{"compound": "CuMg2InS4", "space_group": "I-42m, No. 121", "method": "GW (G0W0 from r²SCAN)", "computed energy band gap [eV]": 2.58}
{"compound": "CuHg2AlS4", "space_group": "I-4, No. 82", "system": "Mn replacing Cu, in the growth that favours it most", "method": "r²SCAN with HSE06 band edges", "remark": "further charges may be stable", "energy of defect formation with the Fermi level at the gap centre [eV]": -0.10}
{"compound": "HfTiPdAu", "space_group": "P4mm, No. 99", "method": "DFT-r2SCAN", "electric field gradient V_zz at Au [×10²¹ V/m²]": -21.0, "η of the EFG at Au": 0.00, "Au quadrupolar coupling magnitude [MHz]": 278, "highest Au NQR frequency [MHz]": 139}
{"compound": "Ca5P3F", "space_group": "P63/mcm", "system": "electrons", "method": "HSE06 with spin–orbit coupling", "Seebeck coefficient S at T = 600 K and doping concentration 1e+18 cm⁻³ [μV K⁻¹]": -691, "Seebeck coefficient S at T = 600 K and doping concentration 1e+19 cm⁻³ [μV K⁻¹]": -493, "Seebeck coefficient S at T = 600 K and doping concentration 1e+20 cm⁻³ [μV K⁻¹]": -299, "Seebeck coefficient S at T = 600 K and doping concentration 1e+21 cm⁻³ [μV K⁻¹]": -124}
{"compound": "Ba2AuIn2", "space_group": "Amm2", "system": "197Au Mössbauer spectrum", "method": "DFT-r2SCAN", "quadrupole splitting ΔE_Q of Au [mm/s]": 3.91, "electric field gradient V_zz at Au [×10²¹ V/m²]": 36.3, "η of the EFG at Au": 0.30}
{"compound": "EuOsIrSi2", "space_group": "I-4m2, No. 119", "method": "DFT-r2SCAN", "electric field gradient V_zz at Os [×10²¹ V/m²]": 10.8, "η of the EFG at Os": 0.00}
{"compound": "Mg2AuZn", "space_group": "P21/m, No. 11", "system": "197Au Mössbauer spectroscopy", "method": "DFT-r2SCAN", "quadrupole splitting ΔE_Q of Au [mm/s]": 2.27, "electric field gradient V_zz at Au [×10²¹ V/m²]": 20.8, "η of the EFG at Au": 0.42}
{"compound": "amorphous Sb28Se72", "method": "r²SCAN with HSE06's shift", "computed optical band gap (Tauc) [eV]": 1.402, "real part of the refractive index at 1550 nm": 3.026}
{"compound": "Ti3NbIr2", "space_group": "Cmmm, No. 65", "system": "193Ir Mössbauer spectroscopy", "method": "DFT-r2SCAN", "quadrupole splitting ΔE_Q of Ir [mm/s]": 2.15, "electric field gradient V_zz at Ir [×10²¹ V/m²]": 14.0, "η of the EFG at Ir": 0.06}
{"compound": "ScRhSi2", "space_group": "Pnma, No. 62", "system": "hole-type charge carriers", "method": "r²SCAN with spin–orbit coupling", "remark": "The undoped crystal's own electrons and holes change the coefficient by 10 μV/K or more up to 10²¹ per cm³ at 300 K, up to 10²¹ at 600 K and up to 10²¹ at 900 K, and the second set's often at heavier doping and lower temperature too. Those values hang on the overlap, and on giving electrons and holes the same relaxation time. HSE06 gives these bands no gap", "Seebeck coefficient S at T = 300 K and doping concentration 1e+20 cm⁻³ [μV K⁻¹]": 2, "Seebeck coefficient S at T = 300 K and doping concentration 1e+21 cm⁻³ [μV K⁻¹]": 0}
{"compound": "SrCaPtAg", "space_group": "Amm2, No. 38", "method": "DFT-r2SCAN", "electric field gradient V_zz at Pt [×10²¹ V/m²]": -11.0, "η of the EFG at Pt": 0.34}
{"compound": "CaIrZn4", "space_group": "Pmma", "method": "DFT-r2SCAN", "Ir quadrupolar coupling magnitude [MHz]": 268, "highest Ir NQR frequency [MHz]": 135}
{"compound": "ZrFe4Al", "space_group": "F-43m, No. 216", "method": "DFT-r2SCAN", "optical dielectric constant (real part, 633 nm)": 0.64}
{"compound": "K2NiF4-type Ba2SnO4", "system": "Sb replacing Sn, in the growth that favours it most", "method": "r²SCAN with HSE06 band edges", "energy of defect formation with the Fermi level at the gap centre [eV]": -0.84}
{"compound": "Nb2CrFe", "space_group": "P4/mmm, No. 123", "method": "DFT-r2SCAN", "T_Curie [K]": 483, "spin wave (SW) bandwidth W_SW [meV]": 378}
{"compound": "Ba5Nb2O9(O2)", "space_group": "C2/c, No. 15", "system": "electrons in the conduction band", "method": "r²SCAN with spin–orbit coupling", "Seebeck coefficient S at T = 900 K and doping concentration 1e+18 cm⁻³ [μV K⁻¹]": -727, "Seebeck coefficient S at T = 900 K and doping concentration 1e+19 cm⁻³ [μV K⁻¹]": -528, "Seebeck coefficient S at T = 900 K and doping concentration 1e+20 cm⁻³ [μV K⁻¹]": -331, "Seebeck coefficient S at T = 900 K and doping concentration 1e+21 cm⁻³ [μV K⁻¹]": -143}
{"compound": "Zr3Co2PtAl3", "space_group": "P-62m, No. 189", "method": "r²SCAN with spin–orbit coupling", "orbital moment μ_L of Co for spins parallel to the c axis [μB]": 0.043}
{"compound": "Cs2KAuO2", "space_group": "P42/mnm", "system": "197Au Mössbauer spectrum", "method": "r²SCAN+rVV10", "quadrupole splitting ΔE_Q of Au [mm/s]": -6.27, "electric field gradient V_zz at Au [×10²¹ V/m²]": -59.1, "η of the EFG at Au": 0.01}
{"compound": "Li6Ho(BO3)3", "space_group": "P21/c, No. 14", "system": "Gd replacing Ho, in the growth that favours it most", "method": "r²SCAN with HSE06 band edges", "formation energy in the 0 charge state with the Fermi level at the valence band maximum [eV]": 0.10}
{"compound": "interface of In0.25Al0.125Ga0.625N with AlGaN (Al fraction 0.625) on a (0001) GaN substrate", "method": "HSE06 with spin–orbit coupling", "remark": "this method failed a lab check: barrier for holes", "VBO (In0.25Al0.125Ga0.625N relative to Al0.625Ga0.375N) [eV]": 0.509}
{"compound": "Mg3RhIr2Ga3", "space_group": "P-62m, No. 189", "system": "193Ir Mössbauer spectroscopy", "method": "DFT-r2SCAN", "quadrupole splitting ΔE_Q of Ir [mm/s]": -0.48, "electric field gradient V_zz at Ir [×10²¹ V/m²]": -3.10, "η of the EFG at Ir": 0.00}
{"compound": "HgInSBr", "space_group": "P3m1, No. 156", "method": "r²SCAN+rVV10", "electric field gradient V_zz at Hg [×10²¹ V/m²]": -28.7, "η of the EFG at Hg": 0.00, "Hg quadrupolar coupling magnitude [MHz]": 269, "highest Hg NQR frequency [MHz]": 134}
{"compound": "Mg3MnN3", "space_group": "Cmcm, No. 63", "method": "r²SCAN with spin–orbit coupling", "magnetocrystalline anisotropy K [MJ/m³]": 0.020, "MAE [meV per magnetic atom]": 0.010}
{"compound": "Ti8MnPd3", "space_group": "P4/mmm, No. 123", "method": "r²SCAN with spin–orbit coupling", "magnetocrystalline anisotropy K [MJ/m³]": -0.015, "MAE [meV per magnetic atom]": -0.017}
{"compound": "La2SiO4Se", "space_group": "Pbcm, No. 57", "system": "Tm replacing La, site 4c at 0.11 0.25 0, in the growth that favours it most", "method": "r²SCAN with HSE06 band edges", "remark": "further charges may be stable", "energy of defect formation with the Fermi level at the gap centre [eV]": 0.64}
{"compound": "wolframite-type ScNbO4", "space_group": "P2/c, No. 13", "system": "Mg replacing Sc, in the growth that favours it most", "method": "r²SCAN with HSE06 band edges", "remark": "further charges may be stable", "formation energy in the +2 charge state with the Fermi level at the valence band maximum [eV]": 0.43}
{"compound": "α-LiSiON", "method": "DFT-r2SCAN", "remark": "signs depend on the cell's orientation", "SHG tensor component d32 [pm/V]": 0.30, "SHG tensor component d31 [pm/V]": 0.29, "SHG tensor component d33 [pm/V]": 0.23}
{"compound": "Si2N2O(100) with a Sn(100) overlayer", "method": "r²SCAN+rVV10", "remark": "this method failed a lab check: work of separation", "work per unit area to separate the interface into two free surfaces [J m-2]": 1.49}
{"compound": "Mn2IrSi", "space_group": "I-4m2, No. 119", "system": "193Ir Mössbauer spectroscopy", "method": "DFT-r2SCAN", "quadrupole splitting ΔE_Q of Ir [mm/s]": 1.54, "electric field gradient V_zz at Ir [×10²¹ V/m²]": 9.72, "η of the EFG at Ir": 0.40}
{"compound": "Ba3Ti2O7", "space_group": "Fmm2, No. 42", "system": "O self-interstitial, in the growth that favours it most", "method": "r²SCAN with HSE06 band edges", "remark": "further charges may be stable", "formation energy in the +1 charge state with the Fermi level at the valence band maximum [eV]": 0.92}
{"compound": "Y6Pd2Si", "space_group": "P-62m, No. 189", "method": "DFT-r2SCAN", "electric field gradient V_zz at Pd [×10²¹ V/m²]": -4.24, "Pd quadrupolar coupling magnitude [MHz]": 67.7, "highest Pd NQR frequency [MHz]": 20.3, "electric field gradient V_zz at Si [×10²¹ V/m²]": -1.34}
{"compound": "Ba2PtSi3", "space_group": "Fmmm, No. 69", "method": "DFT-r2SCAN", "electric field gradient V_zz at Pt [×10²¹ V/m²]": 43.4, "η of the EFG at Pt": 0.01}